Calculated properties

compound  symmetry  case  functional  remark  result  expt.
ScK<sub>3</sub>Cl<sub>6</sub>  R-3  ε_[0001] = +2.4%, uniaxial  DFT (r2SCAN)  -  wavenumber of the lowest-lying optical phonon at the Brillouin zone centre (negative if imaginary) 54.84 cm⁻¹  -
SrCr2Sb2  P-3m1  -  hybrid DFT (HSE06)  -  V/N 28 A^3/atom  -
Cu<sub>4</sub>HfMg  F-43m  -  hybrid DFT (HSE06)  -  Hill-averaged Poisson ratio 0.285; longitudinal sound velocity v<sub>l</sub> (polycrystalline) 4.724 km/s; transverse acoustic velocity v<sub>T</sub> in polycrystalline form 2.591 km/s; Debye temperature Θ<sub>D</sub> from the average sound velocity 352.2 K  -
AlAgSc<sub>2</sub>  P4/mmm  using the Sc<sub>2</sub>CuAl cell parameters  DFT (PBEsol)  -  in-plane ρλ product 17.30 10⁻¹⁶ Ω m²; ρλ figure of merit for c-axis transport 10.80 10⁻¹⁶ Ω m²  -
AlScGe  P2<sub>1</sub>/m  -  DFT (PBEsol)  -  average DOS within approximately ±0.4 eV of the Fermi level 0.346 states/eV per atom  -
GaCd<sub>2</sub>LiS<sub>4</sub>  I-42m  (001) biaxial strain, ε = +1.5%  HSE03  -  computed energy gap 2.9 eV  -
AlRhNi<sub>2</sub>  P4/mmm  using the Pt<sub>2</sub>RhAl cell parameters  DFT (r2SCAN)  without LO-TO splitting  ω<sub>max</sub>(Γ) 197 cm⁻¹  -
Ni3RhAl6  Amm2  -  DFT (r2SCAN)  -  V/N 13 A^3/atom  -
SrHSI  P63mc  -  DFT (r2SCAN)  -  computed smallest direct gap 4.366 eV  -
EuRhSi  P4/nmm  -  DFT (PBEsol)  -  formation energy per atom -0.9 eV per atom  -
InCd<sub>2</sub>CuSe<sub>4</sub>  Cm  (010) biaxial strain, ε = +2%  DFT (PBEsol)  -  V/N 27 A^3/atom  -
L10 IrNb  -  -  HSE12s  -  computed energy gap 0.0 eV  IrNb (phase not stated): band gap 0 eV (a metal, no gap)